r2SCAN gives V_O near the a-Al2O3/bixbyite-In2O3(001) interface (interface 2, 4.8 Å deep in bixbyite In2O3, In coordination 4) (remark: one site in one model; one charge is only metastable; not converged with the cell's size; the same calculation in HSE06 missed its lab check) an E(+1/0) − EV in bixbyite In2O3 of 1.79 eV.